Computed values

hybrid DFT (HSE06) gives intermetallic Zr$_2$NbMo$_3$ (R$\bar{3}$m) (remark: doubtful: it includes the strain energy of another functional's geometry) an E$_{form}$ of -0.11 eV/atom. DFT (LDA) gives the potassium thallium lead bromide KTlPb$_2$Br$_6$ (R3) an E$_{form}$ of -1.27 eV/atom. DFT-PBEsol predicts that the beryllium lead tin telluride BePbSn$_2$Te$_4$ (P2/m) has an E$_{form}$ of -0.12 eV/atom. OFR2 gives Ru2CoAl3 (Cmmm) an E$_{form}$ of -0.63 eV/atom. mBEEF predicts that the titanium tungsten tantalum carbide TiWTaC$_3$ (Imm2) (remark: doubtful: it includes the strain energy of another functional's geometry) has an E$_{form}$ of -0.47 eV/atom. PET-OMat-S (machine-learned potential) predicts that the manganese iron germanide Mn$_2$FeGe (F$\bar{4}$3m) has an E$_{form}$ of -0.15 eV/atom. DFT (r2SCAN) gives the magnesium gold indium selenide Mg$_2$AuInSe$_4$ (Cm) an E$_{form}$ of -0.90 eV/atom. DFT-PBEsol predicts that Hf4ON (Cmmm) has an E$_{form}$ of -1.56 eV/atom. hybrid DFT (HSE06) predicts that intermetallic Y$_2$Pt$_3$AuAl$_2$ (P3m1) (remark: doubtful: it includes the strain energy of another functional's geometry) has an E$_{form}$ of -1.22 eV/atom. PET-MAD-S 1.6+D3(BJ) (machine-learned potential) predicts that the strontium palladium bromide SrPdBr$_6$ (R$\bar{3}$) has an E$_{form}$ of -1.24 eV/atom. MACE-MPA-0 (machine-learned potential) gives intermetallic VW (P4/nmm) an E$_{form}$ of -0.07 eV/atom. hybrid DFT (HSE06) gives TaMo3Ni2 (Fmm2) an E$_{form}$ of 0.10 eV/atom. DFT-PBEsol gives intermetallic Ca$_2$PdAl$_3$ (R$\bar{3}$m) an E$_{form}$ of -0.54 eV/atom. DFT (r2SCAN) predicts that intermetallic BaIr$_2$Ni (R$\bar{3}$m) has an E$_{form}$ of -0.16 eV/atom. hybrid DFT (HSE06) gives YVIr2Al (I-4m2) an E$_{form}$ of -0.85 eV/atom. PET-OMAD-S (machine-learned potential) gives the calcium magnesium telluride Ca$_3$MgTe$_4$ (Pm$\bar{3}$m) an E$_{form}$ of -1.42 eV/atom.